DFT results

Within ωB97M-V with measured sublimation enthalpies, the reaction MoH2(EtCp)2(g) + 28/3 O3(g) → Mo(s) + 14 CO2(g) + 10 H2(g) (remark: this method missed its lab check) is found to have a reaction enthalpy ΔH at T = 298 K of -75.01 eV. Within ωB97M(2) with measured sublimation enthalpies, the reaction Ru(C6H6)(chd)(g) + 1/3 O3(g) → Ru(s) + 2 C6H6(g) + H2O(g) (chd: 1,3-cyclohexadiene) (remark: the same calculation in ωB97M-V missed its lab check) is found to have a reaction enthalpy ΔH at T = 298 K of -3.56 eV.